formula; symmetry; system; method; remark; result
SrCaVF6; No. 163; (10-10) slab, terminated by VF2 (out of CaVF2), with 2 F, Ca (out of CaVF2) and 2 F beneath; r2SCAN+U; -; E_surf 0.9 J/m2
CaAl12O19; No. 194; (10-12) slab, terminated by half a plane of Al, with AlO beneath; r2SCAN; -; outward relaxation of surface Al atoms relative to the slab center -0.61 Å
HfNi4P2; No. 136; Si in dilute solid solution; r2SCAN; "it replaces P; with a chemical potential of -1.81 eV for the replaced atom"; enthalpy of solution from the pure element -1.28 eV
YCu2O4; No. 88; (110) slab, O-terminated, with Y beneath and, on the other side, O-terminated, with 2 Cu beneath; r2SCAN; -; "average surface formation energy 1.61 J/m2; mean tensile surface stress averaged over in-plane directions 1.0 N/m"
Heusler Cu2MnSn; -; (111) slab, terminated by half a plane of Sn, with Cu beneath; r2SCAN; -; E_surf 1.1 J/m2
Cr3PdN; P-4m2; (101) surface, ending in CrPdN over 2 Cr; r2SCAN; -; workfunction 4.3 eV
defect spinel Zn2Ti3O8; -; antisite Ti on the Zn sublattice (Ti_Zn), Δμ at the growth limit of lowest defect ΔH_f; r2SCAN with HSE06 band edges; further charges may be stable; "formation energy in the +2 charge state with the Fermi level at the valence band maximum -6.46 eV; formation energy in the +1 charge state with the Fermi level at the valence band maximum -2.54 eV"
PuRu3B2; No. 191; (10-10) slab, B-terminated, with 2 Ru beneath; r2SCAN; -; workfunction 5.2 eV
KAsF6; R-3m; (10-10) surface, ending in F (out of 3 F) over 2 F (out of 3 F) and KAs; r2SCAN; -; E_surf 0.1 J/m2
NbO2; P21/c; (010) surface, ending in O over O and Nb; r2SCAN; -; mean of the two principal surface stresses (tension positive) 0.2 N/m
Si2N2O; Cmc21; B on Si's site next to B on Si's site; HSE06; "the host may rearrange around B_Si–B_Si(+1); shallow levels aren't counted"; upper limit of the stable charge-state range 1 e
cubic Y2O3; No. 206; Ga-for-Y substitution (Ga_Y), position 8a, x/a = 0, y/b = 0, z/c = 0; r2SCAN with HSE06 band edges; -; "(+1/0) level relative to the valence band maximum 0.91 eV; (+1/0) level's depth below the conduction band minimum 4.74 eV; (0/-2) level relative to the valence band maximum 4.68 eV; (0/-2) level's depth below the conduction band minimum 0.97 eV"
ZrS3; No. 11; -; r2SCAN+rVV10; -; volume 21 Å³ per atom
CuS2; Pnnm; -; r2SCAN; -; ΔH_f -0.2 eV per atom
foordite SnNb2O6; -; (110) slab, O-terminated, with Sn, half a plane of O, Nb, 2 O and O beneath; r2SCAN; -; outward relaxation of surface O atoms relative to the slab center -0.65 Å
Sr2P6O17; P21; Sr vacancy, site 2a at 0.19 0 0.38; r2SCAN with HSE06 band edges; -; "zero-phonon line for electron capture in charge state -1 4.57 eV; reorganization energy for electron capture by the q = -1 defect 1.69 eV; average vibrational quantum for electron capture by a centre of charge -1 91 meV; classical activation energy for non-radiative electron capture by a centre of charge -1 1.24 eV; emission maximum assuming radiative electron capture by a center of charge -1 2.89 eV; PL FWHM (300 K, electron capture, initial charge -1) 0.95 eV"
Co2Ni3Cu; No. 123; (100) slab, terminated by half a plane of Ni, with Co2Cu beneath; r2SCAN; -; E_surf 2.5 J/m2
LaAuOSe; No. 67; (023) slab, Se-terminated, with La beneath, from the bulk band edges; HSE06; -; CBM depth below vacuum 3.2 eV
RhAsS; No. 29; (001) slab, As-terminated, with Rh beneath, from the bulk band edges; HSE06; -; CBM depth below vacuum 4.5 eV
Ag2P3; No. 12; P vacancy (V_P), 8j, frac. coords. 0.17 0.38 0.68; r2SCAN with HSE06 band edges; -; "(+1/-1) level relative to the valence band maximum 0.68 eV; (+1/-1) level's depth below the conduction band minimum 0.34 eV"
CoV2Se4; C2/m; (20-1) surface, ending in Se over VSe, from the bulk band edges; HSE06; -; CBM depth below vacuum 4.6 eV
hexagonal La2O3; No. 164; Ge-vacancy pair (Ge_La–V_La); r2SCAN; "the host may rearrange around Ge_La–v_La(+1); the host may rearrange around Ge_La–v_La(0); Ge_La–v_La can rearrange into a lower defect"; (+1/0) level relative to the valence band maximum 0.46 eV
LaZn4; Cmcm; (101) surface, ending in Zn over LaZn2; r2SCAN; -; outward relaxation of surface Zn atoms relative to the slab center -0.10 Å
Ba3TiS5; No. 140; neutral Ba vacancy (V_Ba), Wyckoff position 8h (0.16, 0.66, 0), in the Ba-rich limit; r2SCAN+rVV10; -; formation energy 6.6 eV